{"formula": "V3Se2", "sg": "I4/mmm", "xc": "rVV10", "lowest optical phonon at the zone centre (negative if imaginary) [cm⁻¹]": 63.59}
{"formula": "MnPtBr6", "sg": "R-3", "xc": "HSE06", "remark": "not the ground state", "lowest optical phonon at the zone centre (negative if imaginary) [cm⁻¹]": 64.70}
{"formula": "paramontroseite VO2", "case": "+1% (001) biaxial strain", "xc": "r2SCAN", "lowest optical phonon at the zone centre (negative if imaginary) [cm⁻¹]": -68.51}
{"formula": "SrCaYAgSe4", "sg": "P2/m", "xc": "r2SCAN", "lowest optical phonon at the zone centre (negative if imaginary) [cm⁻¹]": 11.47, "mean electronic relative permittivity": 6.098, "long-wavelength refractive index (mean over directions)": 2.469}
{"formula": "WC-type TaC", "sg": "P-6m2", "case": "+1.12% shear strain between [11-20] and [1-100]", "xc": "PBEsol", "lowest optical phonon at the zone centre (negative if imaginary) [cm⁻¹]": 504.7}
{"formula": "YGe3", "sg": "Cmcm", "xc": "PBEsol", "lowest optical phonon at the zone centre (negative if imaginary) [cm⁻¹]": 59.91}
{"formula": "Al8NP7", "sg": "P-4m2", "case": "at 6 GPa", "xc": "PBEsol", "lowest optical phonon at the zone centre (negative if imaginary) [cm⁻¹]": 107.4, "mean lattice thermal conductivity at 300 K [W/(m K)]": 36.54, "lattice thermal conductivity across the c axis at 300 K [W/(m K)]": 37.84, "lattice thermal conductivity along the c axis at 300 K [W/(m K)]": 33.93, "mean lattice thermal conductivity at 300 K with a single isotope of each element [W/(m K)]": 36.54}
{"formula": "TiNbO4", "sg": "I-4m2", "case": "+1% [001] uniaxial strain", "xc": "SevenNet-0 (machine-learned potential)", "lowest optical phonon at the zone centre (negative if imaginary) [cm⁻¹]": 80.92}
{"formula": "In2B5N4As3", "sg": "Cm", "xc": "r2SCAN", "lowest optical phonon at the zone centre (negative if imaginary) [cm⁻¹]": 31.26}
{"formula": "CuAsN2", "sg": "I-42d", "xc": "PBEsol", "lowest optical phonon at the zone centre (negative if imaginary) [cm⁻¹]": 94.50, "mean lattice thermal conductivity at 300 K [W/(m K)]": 8.265, "lattice thermal conductivity across the c axis at 300 K [W/(m K)]": 7.445, "lattice thermal conductivity along the c axis at 300 K [W/(m K)]": 9.906, "mean lattice thermal conductivity at 300 K with a single isotope of each element [W/(m K)]": 8.317}
{"formula": "LaRh2B2P", "sg": "I4/mmm", "xc": "r2SCAN", "lowest optical phonon at the zone centre (negative if imaginary) [cm⁻¹]": -80.56}
{"formula": "Li2Cu2TiS4", "sg": "I-42m", "xc": "PET-MAD-S 1.6 (machine-learned potential)", "lowest optical phonon at the zone centre (negative if imaginary) [cm⁻¹]": 83.92, "mean lattice thermal conductivity at 300 K [W/(m K)]": 4.544, "lattice thermal conductivity across the c axis at 300 K [W/(m K)]": 5.327, "lattice thermal conductivity along the c axis at 300 K [W/(m K)]": 2.978, "mean lattice thermal conductivity at 300 K with a single isotope of each element [W/(m K)]": 4.577}
{"formula": "wurtz-stannite MgCu2SiS4", "case": "-1.2% (010) biaxial strain", "xc": "r2SCAN", "lowest optical phonon at the zone centre (negative if imaginary) [cm⁻¹]": 59.79, "mean electronic relative permittivity": 6.044, "long-wavelength refractive index (mean over directions)": 2.458}
{"formula": "SrCo2In2", "sg": "I4/mmm", "xc": "PBEsol", "lowest optical phonon at the zone centre (negative if imaginary) [cm⁻¹]": 106.3}
{"formula": "TiRu2RhAl2", "sg": "Cmmm", "case": "+1.2% uniaxial strain along [010]", "xc": "HSE06", "lowest optical phonon at the zone centre (negative if imaginary) [cm⁻¹]": 140.4}
{"formula": "NiSi2", "sg": "Fm-3m", "case": "+2.25% (110) biaxial strain, out-of-plane dimension fixed", "xc": "optPBE-vdW", "lowest optical phonon at the zone centre (negative if imaginary) [cm⁻¹]": 249.2}